First-principles data

Task: estimate the GGA-PBEsol result for calcium molybdenum nitride (CaMoN2) (Pmmn).
Answer: Debye temperature derived from elastic moduli 569.2 K

Q: What does TASK give for lanthanum platinum indium silicide (La2Pt4InSi3) (P-4m2)?
A: The reflectance at 589 nm is 48.62 %, the refractive index at a wavelength of 589 nm is 2.166, the imaginary refractive index (589 nm) is 2.615, the refractive index at a wavelength of 193 nm is 2.023 and the imaginary refractive index (193 nm) is 1.777.

Task: estimate the r2SCAN+rVV10 result for scandium oxide (Sc4O) (Cmce) (remark: doubtful: it includes the strain energy of another functional's geometry).
Answer: ΔEf -1.29 eV atom⁻¹

Q: What does SCAN+rVV10 give for intermetallic Mn4PtPdNi2 (Cmmm) (external pressure of 10 GPa)?
A: The net spin moment is 2.02 μB per atom.